DFT results

Within DD-r²SCAN + one-dimensional multiphonon theory with HSE06 coupling, the point defect Co_i in monoclinic HfO2 (net spin moment: 1 μB for charge 0, 0 μB for charge -1) (remark: such values missed their lab check badly, and real capture can be far faster) is found to have an electron-capture cross section of the 0 charge state at 300 K, direct multiphonon process of 1.2e-15 cm².
Within HSE06 + one-dimensional multiphonon theory, the B_Si-V_Si complex in 4H-SiC (both defect sites at hexagonal (h) Si positions, net magnetization 1 μB in charge state 0 and 0 μB in charge state -1) (remark: the same atoms are lower as another defect; may be a broken-symmetry spin state; the spin is unsure; from an extrapolated curve; other routes probably dominate; such values missed their lab check badly, and real capture can be far faster) is found to have an electron-capture cross section of the 0 charge state at 300 K, direct multiphonon process of 2.1e-22 cm², an electron-capture cross section of the 0 charge state at 150 K, direct multiphonon process of 2.4e-23 cm², an electron-capture cross section of the 0 charge state at 450 K, direct multiphonon process of 2.1e-21 cm², a direct multiphonon rate coefficient for electron capture at T = 300 K into the defect with initial charge q = 0 of 4.1e-15 cm³/s and an E_a of the electron capture cross section around 300 K, defect initially in charge state 0 of 0.13 eV.
Within r²SCAN + one-dimensional multiphonon theory with HSE06 coupling, the V_Ga-H_i complex in monoclinic InGaZnO4 (P2/m) (ordered cations, spin moment of 1 μB in the -1 charge state and 0 μB in the -2 charge state) (remark: one charge is never the lowest (negative U); depends on where the coupling is taken; such values missed their lab check badly, and real capture can be far faster) is found to have an electron-capture cross section of the -1 charge state at 300 K, direct multiphonon process of 3.7e-21 cm².
The Mg_Si-V_N complex in β-Si3N4 (P63/m) (N site, CN = 3 (Si), d_avg = 1.74 Å, M = 1 μB (q = -2), 0 μB (q = -3)) was studied in r²SCAN + one-dimensional multiphonon theory with HSE06 coupling (remark: the pair isn't bound at some charges; other routes probably dominate; the repulsion is overstated; such values missed their lab check badly, and real capture can be far faster), where its electron-capture cross section of the -2 charge state at 300 K, direct multiphonon process equals 2.3e-22 cm².
Within DD-r²SCAN + one-dimensional multiphonon theory with HSE06 coupling, the Fe_i-H_i complex in diamond cubic Si (total magnetic moment 2 μB for q = +1 and 3 μB for q = 0, metastable configuration at q = +1) (remark: such values missed their lab check badly, and real capture can be far faster) is found to have a hole-capture cross section of the 0 charge state at 300 K, direct multiphonon process of 4.1e-15 cm².
The point defect Ga_N in wurtzite GaN (net spin moment: 0 μB for charge +4, 1 μB for charge +3) was studied in r²SCAN + one-dimensional multiphonon theory with HSE06 coupling (remark: one charge is never the lowest (negative U); from an extrapolated curve; other routes probably dominate; such values missed their lab check badly, and real capture can be far faster), where its electron-capture cross section of the +4 charge state at 300 K, direct multiphonon process equals 5.8e-20 cm².
Within HISS + one-dimensional multiphonon theory with HSE06 coupling, the point defect Li_i in alpha-quartz SiO2 (net spin moment: 0 μB for charge +1, 1 μB for charge 0) (remark: one charge is never the lowest (negative U); from an extrapolated curve; other routes probably dominate; such values missed their lab check badly, and real capture can be far faster) is found to have an electron-capture cross section of the +1 charge state at 300 K, direct multiphonon process of 1.3e-19 cm².